Computed values

- rhombohedral VCoTi2Si2 in No. 160: DFT-PBEsol wavenumber of the lowest-lying optical phonon at the Brillouin zone centre (negative if imaginary) 179.5 cm^-1
- CuSnSb2 in I-42d, +1.5% biaxial strain in the (001) plane, other dimensions held: DFT (LDA) computed band-gap energy 0.00 eV